r²SCAN on r²SCAN+rVV10 geometries predicts that a free-standing (11-20) film of 10 cation layers cut from wurtzite (P63mc) AlN (with 3 H2O taken up on each face per 27 Å² cell) (remark: not checked against measurements; sensitive to the arrangement of H) has an absolute value of the vacuum-level discontinuity across the film of 0.00 eV.
ωB97M-V/C-PCM//B3LYP-D4 predicts that the aqueous cleavage of the Si-O bond of Si(OH)3-OSiH3 (a cluster model of SiO2) by water (no further explicit waters, etchant at 1 mol/L, an alternative to the lowest path found, direct path with no adduct) (remark: this method missed its lab check) has a free energy of activation ΔG<sub>act</sub> (25 °C, max. rise from reactants or any prior minimum) of 146.4 kJ mol⁻¹.
HSE06-D3//r²SCAN+rVV10 gives In(NMe2)3 adsorbed on hydroxylated α-Al2O3(0001), with 15.3 bridging OH per nm² (molecular adsorption, coverage 0.73 nm⁻²) (remark: not checked against measurements; counts from the monomer, though the vapour can be largely dimers) an adsorption energy (negative if bound) of -2.48 eV.
PBEsol on rescaled r²SCAN geometries gives an isolated 1.76 nm thick (111) slab of cubic rhodium (space group Fm-3m, cubic) (thickness: 8 atomic layers, top-side adsorbate: ordered H at 8 atoms/nm², temperature: 300 K, transport direction: [10-1]) (remark: not checked against measurements; functionals differ widely on its moments; for the clean film: the relaxation wasn't fully converged) a ballistic conductance ratio G/G<sub>clean</sub> (same crystallographic direction) of 0.934.
transition-state theory on rev-vdW-DF2//r²SCAN+rVV10 gives (cyclopentadienyl)trimethoxohafnium adsorbed on amorphous MoO<sub>3</sub> with 4.1 OH/nm² (model of the native oxide on Mo) (1.46 nm² supercell) (remark: not checked against measurements; includes a rearrangement of the surface; one patch of a glass that a learned potential made) an Arrhenius desorption activation energy of the intact molecule at 250 °C of 1.61 eV, a log10 of the rate coefficient for molecular desorption in s⁻¹ at 150 °C of 3.3, a log10 of the rate coefficient for molecular desorption in s⁻¹ at 250 °C of 6.9, a log10 of the rate coefficient for molecular desorption in s⁻¹ at 350 °C of 9.4 and a log10 of the rate coefficient for molecular desorption in s⁻¹ at 450 °C of 11.2.
ωB97M-V/C-PCM//B3LYP-D4 gives the aqueous cleavage of the Si-O bond of Si(C2H5)(OH)2-OSiH3 (a cluster model of a low-k film or a silane's monolayer) by acid hydrolysis with H3O⁺ (3 additional explicit water molecules, 1 M etchant, associative mechanism) (remark: this method missed its lab check; probably too high, as the hydronium must stay beside the bond) a free energy of activation ΔG<sub>act</sub> (25 °C, max. rise from reactants or any prior minimum) of 91.5 kJ mol⁻¹ and a log10 of the Eyring rate constant per bond (s⁻¹) at 25 °C and 1 M etchant of -3.2.
DFT (PBEsol) predicts that an As<sub>O</sub> center in magnesium oxide (+1 charge state with 2 unpaired e⁻) has an As–Mg distance to the 6 nearest Mg neighbors of 2.33 angstrom and a harmonic arsenic–magnesium stretch constant for the 6 closest magnesium atoms of 9.6 eV/Å².
r²SCAN+rVV10 predicts that (10-10)-oriented β-Si<sub>3</sub>N<sub>4</sub> whose initially bare surface has lost 2 N and gained 3 O at each of 3.0 sites per nm² (1.32 nm² surface cell) (remark: a rebuilt layer, which a real surface needn't reach; this coverage is unstable against its neighbours, or a lower structure was missed) has a HOMO level of the slab's upper half relative to vacuum of -6.99 eV and a LUMO level of the upper half of the slab relative to vacuum of -3.08 eV.